Task: estimate the hybrid DFT (HSE06) result for the V<sub>Al</sub>–Zr<sub>Al</sub> center in 2H-aluminum nitride (charge 0, spin 1, about Cs symmetry, nucleus: Al with 4 N at 1.87 to 1.89 Å, 1.87 Å from the atom with the most spin, mean of 2 alike, the lower in isotropic coupling's size of 2 such) (remark: the sign means little, as η is near 1).
Answer: ²⁷Al C<sub>Q</sub> -3.06 MHz and EFG asymmetry parameter η 0.91

Task: estimate the r2SCAN on HSE06 geometries result for F on O's site next to Mg on Al's site in theta-Al2O3 (C2/m) (charge +1, spin 1/2, on the O site with 3 Al at a mean 1.83 Å and the Al site with 6 O at a mean 1.93 Å, about C1 symmetry, nucleus: Al with 6 O at 1.87 to 1.98 Å, 1.98 Å from the atom with the most spin) (remark: HSE06, which gave the structure, may spread the hole too far).
Answer: ²⁷Al C<sub>Q</sub> 3.65 MHz and Voronoi atomic spin population ρ -0.006 electrons